Simulation summary

The H_i-P_Si associate in α-quartz SiO2 (charge 0, atom: O with 1 P at 1.63 Å and 1 Si at 1.64 Å, 1.6 Å from the defect) was studied in HSE06 ΔSCF on r²SCAN geometries (remark: such values missed their lab check), where its core-level O 1s binding-energy shift (relative to the perfect crystal) equals 0.01 eV. Within DFT (r2SCAN), a V_O–2F complex near the a-SiO2/a-InGaZnO4 interface in model 2 (within non-crystalline InGaZnO4, 1.3 Å from interface no. 2) (remark: one site in one model; a lower structure may be missing; not checked against measurements) is found to have a binding energy (positive if bound) relative to 2 free F atoms (Fermi level at the VBM of amorphous InGaZnO4) of 6.52 eV, a binding energy (positive if bound) relative to 2 free F atoms (Fermi level at mid-gap of amorphous InGaZnO4) of 8.03 eV and a binding energy (positive if bound) relative to 2 free F atoms (Fermi level at the CBM of amorphous InGaZnO4) of 9.54 eV. [Ru(H2O)6]3+ = [Ru(OH)(H2O)5]2+ + H+ (aqueous) was studied in r²SCAN-D4/SMD//B3LYP-D4 with no outer waters and a literature proton hydration energy (remark: the same calculation in ωB97M-V/SMD missed its lab check; the method's mean absolute error on like measurements is 4.0 log units), where its pKa at 25 °C equals -7.1. CNH adsorbed on Al-terminated RuAl(100) was studied in RPBE//rev-vdW-DF2 (remark: the same calculation in rev-vdW-DF2 missed its lab check), where its formation energy (against CH4(g), NH3(g) and H2(g)) equals 2.62 eV.